Simulation summary

Crystal	System	Functional	Remark	Result
solid Ta(iPr-famd)(NMe2)3(N3)	molecular crystal, P212121, Z = 4 (primitive cell)	r²SCAN+rVV10//rev-vdW-DF2	the same calculation in rev-vdW-DF2 missed its lab check on differences between like compounds	sublimation energy at 0 K without ZPE 134.5 kJ/mol; heat of sublimation at 298 K (approximated as static energy − 2RT) 129.5 kJ/mol
solid Ti(C13H21)Cl3 (C13H21 has SMILES CCCC[c-]1c(C)c(C)c(C)c1C)	molecular crystal of Pbca symmetry, primitive cell containing 8 formula units	PBE0-D4//rev-vdW-DF2	the same calculation in rev-vdW-DF2 missed its lab check on differences between like compounds	sublimation energy at 0 K without ZPE 111.4 kJ/mol; heat of sublimation at 298 K (approximated as static energy − 2RT) 106.5 kJ/mol; D4 London dispersion contribution to the sublimation energy (no vibrations) 109.7 kJ/mol
Ga(NH3)Cl3(s)	molecular crystal, space group Pbca, 8 formula units per primitive cell, hypothetical packing copied from the Al analogue	rev-vdW-DF2	this method missed its lab check on differences between like compounds; a free molecule has an imaginary mode; this functional's sublimation energies depend on the pseudopotentials	sublimation energy at 0 K without ZPE 110.5 kJ/mol; subl. enthalpy (298 K) 105.5 kJ/mol; cohesive energy of the crystal relative to unrelaxed molecules 123.5 kJ/mol; ΔE_relax (isolated molecule, crystal geometry → optimized geometry) -12.9 kJ/mol
solid C4H9F3Ge (SMILES [CH3][Ge]([CH3])([CH3])[C](F)(F)F)	hypothetical molecular crystal isostructural with its silicon counterpart, space group P21/m, 2 formula units per primitive cell	r²SCAN+rVV10//rev-vdW-DF2	the same calculation in rev-vdW-DF2 missed its lab check on differences between like compounds	sublimation energy at 0 K without ZPE 58.5 kJ/mol; subl. enthalpy (298 K) 53.1 kJ/mol
Mg(C5H5)2(s)	hypothetical molecular crystal isostructural with its iron counterpart, space group P21/c, 2 formula units per primitive cell	r²SCAN+rVV10//rev-vdW-DF2	the same calculation in rev-vdW-DF2 missed its lab check on differences between like compounds	sublimation energy at 0 K without ZPE 85.9 kJ/mol; subl. enthalpy (298 K) 79.6 kJ/mol
solid Mo(C12H18)(CO)3 (C12H18 has SMILES Cc1c(C)c(C)c(C)c(C)c1C)	molecular crystal, space group Pbca, 8 formula units per primitive cell, hypothetical packing copied from the Cr analogue	rev-vdW-DF2	this method missed its lab check on differences between like compounds; this functional's sublimation energies depend on the pseudopotentials	sublimation energy at 0 K without ZPE 129.3 kJ/mol; heat of sublimation at 298 K (approximated as static energy − 2RT) 124.4 kJ/mol; cohesive energy of the crystal relative to unrelaxed molecules 132.7 kJ/mol; ΔE_relax (isolated molecule, crystal geometry → optimized geometry) -3.4 kJ/mol
solid Ti(C5Me5)(C3H3N2)3 (C3H3N2 has SMILES c1cn[n-]c1)	C2/c molecular crystal with 4 formula units in the primitive unit cell	r²SCAN-D4//rev-vdW-DF2	the same calculation in rev-vdW-DF2 missed its lab check on differences between like compounds	sublimation energy at 0 K without ZPE 131.8 kJ/mol; heat of sublimation at 298 K (approximated as static energy − 2RT) 126.9 kJ/mol; D4 London dispersion contribution to the sublimation energy (no vibrations) 84.2 kJ/mol
solid Hf(C11H19O4)2(OtBu)2 (C11H19O4 has SMILES CC(C)(C)OC(=O)C=C([O-])OC(C)(C)C)	hypothetical molecular crystal built by substitution in the Zr analogue's structure, P-1, 4 f.u. in the primitive cell, crystallographic disorder replaced by an ordered arrangement	PBE0-D4//rev-vdW-DF2	the same calculation in rev-vdW-DF2 missed its lab check on differences between like compounds	sublimation energy at 0 K without ZPE 131.3 kJ/mol; heat of sublimation at 298 K (approximated as static energy − 2RT) 126.4 kJ/mol; D4 London dispersion contribution to the sublimation energy (no vibrations) 155.0 kJ/mol
sublimation 1/3 Cu3(C5ClF6N2)3(s) → CuC5ClF6N2(g) (C5ClF6N2 has SMILES FC(F)(F)c1n[n-]c(C(F)(F)F)c1Cl)	crystalline molecular solid, P-1, 2 formula units per primitive unit cell, crystallographic disorder removed in the model	PBE0-D4//rev-vdW-DF2	the same calculation in rev-vdW-DF2 missed its lab check on differences between like compounds	sublimation energy at 0 K without ZPE 290.2 kJ/mol; heat of sublimation at 298 K (approximated as static energy − 2RT) 285.3 kJ/mol
solid Al(C4H14BN2)2H (C4H14BN2 has SMILES CN(C)[BH2-]N(C)C)	molecular crystal, space group Pnn2, 2 formula units per primitive cell, an ordered model of a disordered crystal	r²SCAN-D4//rev-vdW-DF2	the same calculation in rev-vdW-DF2 missed its lab check on differences between like compounds	sublimation energy at 0 K without ZPE 96.0 kJ/mol; subl. enthalpy (298 K) 92.5 kJ/mol; D4 London dispersion contribution to the sublimation energy (no vibrations) 57.4 kJ/mol
the sublimation 1/2 Al2(C7H13N2)2(Me)4(s) → AlC9H19N2(g) (C7H13N2 has SMILES CC(C)[N-]C1=NCCC1)	molecular crystal, space group P21/c, 2 formula units per primitive cell	rev-vdW-DF2	this method missed its lab check on differences between like compounds; this functional's sublimation energies depend on the pseudopotentials	sublimation energy at 0 K without ZPE 127.3 kJ/mol; subl. enthalpy (298 K) 120.2 kJ/mol
sublimation 1/2 Zn2(C10H24N3O)2(Et)2(s) → ZnC12H29N3O(g) (C10H24N3O has SMILES CN(C)CC([O-])(CN(C)C)CN(C)C)	molecular solid, P-1, 1 f.u. per primitive cell	PBE0-D4//rev-vdW-DF2	the same calculation in rev-vdW-DF2 missed its lab check on differences between like compounds	sublimation energy at 0 K without ZPE 120.8 kJ/mol; subl. enthalpy (298 K) 116.6 kJ/mol